DFT results

| Crystal | Symmetry | Theory | Formation energy [eV per atom] |
|---|---|---|---|
| Ca₂Ti₂SnSiO₁₀ | C2, #5 | MACE-MPA-0 (machine-learned potential) | -2.89 |
| VRu₂Si | P4/mmm, #123 | r2SCAN | -0.55 |